DFT results

| Formula | System | Theory | Remark | Distance of its centre of mass from the sheet's mid-plane [Å] | Lateral distance of its centre of mass from the defect's centre [Å] | Acute angle between the molecule's axis and the sheet's normal [degrees] | Bader charge of the molecule [e] | Shortest distance from the molecule's N to the sheet's C [Å] | N-N bond length in the molecule [Å] |
|---|---|---|---|---|---|---|---|---|---|
| one N2 molecule on free-standing graphene with a divacancy | at the transition state for passing through | r²SCAN+rVV10 | bonds of the sheet break open; the gas bonds to the opening on its way, and may stay there; the molecule splits and forms again on the way; the molecule can also react with the sheet | 1.81 | 0.47 | 58 | -0.18 | 1.91 | 1.135 |